{"compound": "thermal ALD of TiSi2 on Si-terminated C54-TiSi2(111) from Ti(CH3CH(CH3)O)4, then Si3H8", "system": "doses: 10 Pa for 2 s then 100 Pa for 10 s, with 5 s purges", "method": "a mean-field microkinetic model on optB88-vdW//rev-vdW-DF2 (worse than guessing on published processes)", "remark": "this model missed its lab check; the model has no sink for the precursor's carbon, so any that stays limits growth; saturation is unsure, as dense layers rebuild the surface; no growth of TiSi2, with solid SiC favoured; that may be false, as this functional puts deposition too far uphill; not yet steady", "net Si growth per cycle (100 °C) [atoms/nm²]": 0.0069, "net Ti growth per cycle (100 °C) [atoms/nm²]": 0.00}